Calculated properties

hydroxylated anatase TiO2(001) surface (4.7 terminal OH/nm²), N atom (in C4H13N2OTi; bonded to 2 C and Ti; one of 2 alike) of the adsorbed product of the step O-Ti(NMe2)3* + H2O → O-Ti(NMe2)2(OH)* + HNMe2 (earlier: Ti(NMe2)4 binds at O-H and loses NMe2 as HNMe2), surface coverage 0.78 nm⁻² / HSE06 ΔSCF on r²SCAN+rVV10 geometries (remark: not checked against measurements; the real surface's full reconstruction is left out; the product may have lower forms) / N 1s core-level shift with respect to N bound to 2 C and Ti in gaseous Ti(NMe2)4: 0.02 eV
perovskite KNbO3, (001) film at +1% biaxial strain, space group Amm2 / DFT (LDA) (remark: not checked against measurements) / computed band gap Eg: 1.9 eV
O DB with two Al back bonds near the amorphous Al2O3/monolayer MoS2 interface, 2.0 Å from interface 2 on the amorphous Al2O3 side / r²SCAN+rVV10 (remark: one site in one model; shallow levels aren't counted) / energetically favoured charge state with the Fermi level at the valence-band maximum of single-layer MoS2: 0.00 e / q_stable (EF = E_CBM of monolayer MoS2): -1 e
NiCp(NO) adsorbed on Ni/Si-terminated NiSi(111) / rev-vdW-DF2 / Ni–N bond length in the adsorbate: 2.02 Å / N–O bond length in the adsorbate: 1.47 Å
isolated slab with 5 metal-atom layers built from bulk P21/c ZrO2 in the (-111) orientation, adsorbate density 1 H2O/44 Å² on each face / one-shot HSE06 on r²SCAN+rVV10 orbitals and geometries (remark: the same calculation in r2SCAN+rVV10 missed its lab check) / surface energy per unit area (mean of both faces, relative to the crystal and free H2O at 0 K): 0.6 J m⁻² / adsorption energy per H2O relative to the bare film (negative if favorable): -1.170 eV
Cl-terminated α-cristobalite SiO2(101) (4.9 Cl/nm²), reaction aniline → NHPh* + H* (by N-H scission, opening one of the surface's Si-O bonds), 10 Pa gas pressure, 1.63 nm² cell / transition-state theory on rev-vdW-DF2//r²SCAN+rVV10 (remark: this method missed its lab check on sticking probabilities; the product can fall back, so it assumes a further step that takes 1 s; with estimated vibrations) / log10 of the net rate per site in s⁻¹ at 150 °C, ignoring competing reactions: -23.8 / log10 of the net rate per site in s⁻¹ at 250 °C, ignoring competing reactions: -22.0 / log10 of the net rate per site in s⁻¹ at 350 °C, ignoring competing reactions: -20.8 / log10 of the net rate per site in s⁻¹ at 450 °C, ignoring competing reactions: -19.9
peroxide O-O bond arising from self-trapping of holes (net charge +2) in amorphous In-Ga-Zn-O with [In]:[Ga]:[Zn] = 1:3:2 / HISS (remark: a learned potential made the glass; not checked against measurements, and a related check on crystals missed) / standard deviation of the (+2/0) charge transition level across sites at the top of the valence band: 0.19 eV / SD of ε(+2/0) − E_VBM over sites at the valence band top: 0.20 eV
the reaction cyclo[C(CH2CH3)(SiH2)CHCHCHCH]* → cyclo[C(CH2CH3)(SiH)CHCHCHCH]* + H* on Si-terminated IrSi(011) (axes b < a < c) / rev-vdW-DF2 (remark: not checked against measurements) / reaction energy relative to isolated adsorbed species, without coadsorbate interactions: -0.07 eV